ordered Hf0.5Zr0.5O2 (P21/c)
functional: WC
remark: doubtful: it includes the strain energy of another functional's geometry
energy relative to the Pc phase: 49.72 meV/atom